crystal	symmetry	case	theory	result
ScCuOS	P4/nmm	(101) surface, 6.6 Å film	MACE-MPA-0+D3(BJ) (machine-learned potential)	specific surface energy 0.92 J m-2
Hf6N5	C2/m	(110) surface, 13.7 Å film	SOGGA	density of states N(E) averaged over approximately E$_{F}$ ± 0.2 eV 0.414 states/eV per atom